interstitial H in amorphous InGaZnO4 (cooled at 3 K/ps), 168-atom sample no. 5 by hybrid DFT (HSE06) (remark: a learned potential made the glass; not checked against measurements; the RPA puts such levels lower in energy) -> transition level below conduction band (+1/-1, between each charge's most stable site, counting only the hydride at -1) -0.75 eV, transition level below conduction band (+1/-1, between each charge's most stable site) -0.65 eV
Si(100)-(2×1):H with one H on each dimer atom, etch step (*Ge)(*Si)(*SiH)SiH + HCl(g) → (*Ge)(*SiH)SiHCl + *SiH (HCl breaking the Si-Si back bond; Ge in place of one of the site's Si neighbours), 1.18 nm² supercell by transition-state theory on HSE06-D3(BJ)//r²SCAN+rVV10 (remark: r2SCAN+rVV10 missed its lab check on barriers; a higher saddle may lie on the way; other bonds change too) -> log10 of the rate of crossing the barrier in s⁻¹ (from the gas at 1 Torr, per free site, 25 °C) -21.2, log10 of the rate of crossing the barrier in s⁻¹ (from the gas at 1 Torr, per free site, 250 °C) -10.7, log10 of the rate of crossing the barrier in s⁻¹ (from the gas at 1 Torr, per free site, 600 °C) -5.0, log10 of the rate constant of crossing the barrier in s⁻¹ (from the adsorbed state, 25 °C) -15.4, log10 of the rate constant of crossing the barrier in s⁻¹ (from the adsorbed state, 250 °C) -3.6
trigonal SiO<sub>2</sub> (silicon dioxide) (space group P3<sub>1</sub>21), low-quartz structure, uniaxial strain ⊥ (11-20), laterally clamped by DFT (r2SCAN) -> distance between the Si-O neighbours that the load stretches most (at 15% tensile strain) 1.668 Å, distance between the Si-O neighbours that the load stretches most (at 15.8% tensile strain) 1.675 Å, distance between the Si-O neighbours that the load stretches most (at 16.5% tensile strain) 1.681 Å, distance between the Si-O neighbours that the load stretches most (at 18% tensile strain) 1.693 Å, distance between the Si-O neighbours that the load stretches most (at 21% tensile strain) 1.720 Å, distance between the Si-O neighbours that the load stretches most (at 24% tensile strain) 1.750 Å
NiSi<sub>2</sub> (nickel disilicide), [11-2]-oriented open step edge on the (111) face, CaF2-type, unreconstructed vicinal (132), 7.6 Å wide terraces terminated by a complete Si-Ni-Si trilayer, monolayer-high step, lowest-energy edge (PBEsol, midpoint of the chemical potential range), stoichiometric, least coordinated atom Si (CN = 5), at the Ni site with CN = 7 within 2.80 Å by DFT (PBEsol) -> outward displacement from the bulk site (normal to the vicinal surface) -0.02 Å, mean change in its bond lengths from the bulk 0.1 %, centre of its occupied d states (relative to the Fermi level) -3.07 eV
β-silicon nitride, interstitial oxygen (O<sub>i</sub>), charge +1, spin 1/2, about C1 symmetry, nucleus: N with 3 Si at 1.71 to 1.75 Å, 2.7 Å from the atom with the most spin by hybrid DFT (HSE06) -> principal ¹⁴N hyperfine value (smallest in size) 3.11 MHz, principal ¹⁴N hyperfine value (middle in size) 3.19 MHz, principal ¹⁴N hyperfine value (largest in size) 9.58 MHz, core-polarization part of the isotropic ¹⁴N hyperfine coupling -1.95 MHz
bare Mo(110) surface, reaction MoO2(acac)2 → C10H13MoO6* + H* (by C-H scission; MoO2(acac)2 = bis(acetylacetonato)dioxomolybdenum) at a full inhibitor layer of aniline (bound by aniline → C6H6N* + ½ H2; 2.6 per nm²), surface cell area 1.54 nm² by r²SCAN+rVV10 (remark: not checked against measurements; a product has no bond to the surface, and might desorb) -> reaction energy (from the separated reactants to the adsorbed products) -1.06 eV
interstitial H in amorphous In-W oxide (In:W = 5:1), charge -1, as a hydroxyl whose O is bonded to In at 2.15 Å, In at 2.22 Å, In at 2.25 Å, with the next O 2.06 Å from H by DFT (r2SCAN) (remark: a learned potential made the glass; this method's wavenumbers just missed their lab check) -> harmonic O-H stretch wavenumber 3582 cm-1, O-H bond length 0.975 Å, Bader charge of H 0.61 e
monoclinic hafnium dioxide (space group P2<sub>1</sub>/c), silicon–nitrogen complex (Si<sub>Hf</sub>–N<sub>i</sub>), charge +1, C1 symmetry, local vibrational mode: the 3rd highest of 4, mainly a stretch of O-Si by RPBE at r²SCAN's lattice (remark: its lab check passed, but had no case like this) -> harmonic wavenumber 870 cm-1